## Ga2 Lu1 Ni1 (Cmcm, No. 63)
r²SCAN, from the optical spectrum results
intraband plasma frequency: 4.24 eV